Simulation summary

compound & case & method & result \\
\hline
Cu on a Si site at the Σ5 (310)[001] symmetric tilt grain boundary of CaF2-type NiSi$_2$ & solute at its minimum-energy site, area per solute 0.92 nm² & r2SCAN meta-GGA & minimum Cu-Si distance from the solute 2.43 Å; minimum Cu-Ni distance from the solute 2.45 Å; Bader charge of the Cu solute 0.05 e; V$_{Voronoi}$ of the Cu solute 14.6 Å^3 \\
Cu_Mo at the (112)[1-10] symmetric tilt grain boundary in C11b MoSi$_2$ & solute at its minimum-energy site, area per solute 0.82 nm² & r2SCAN meta-GGA & minimum Cu-Si distance from the solute 2.45 Å; minimum Cu-Mo distance from the solute 2.97 Å; Bader charge of the Cu solute -0.09 e; V$_{Voronoi}$ of the Cu solute 14.1 Å^3 \\